{"formula": "zinc-blende BeS", "experimental value": "band gap = 5.5 eV", "xc": "DD-RSH-CAM", "calculated band gap by DD-RSH-CAM [eV]": 4.68}
{"formula": "NaAs4O6I", "sg": "P6/mmm", "xc": "DD-RSH-CAM", "calculated band gap by DD-RSH-CAM [eV]": 4.52}